RPBE//rev-vdW-DF2 run on bond-breaking step MoCl2* → MoCl* + Cl* on carbon-precovered molybdenum (110), 5.3 C nm⁻², 1.12 nm² of surface per periodic cell (remark: the surface itself rearranges; the layer rearranges into a higher form than its reference, and a lower one may exist; the layer has a lower arrangement that the search missed) finished: reverse activation barrier from the separately adsorbed products = 1.07 eV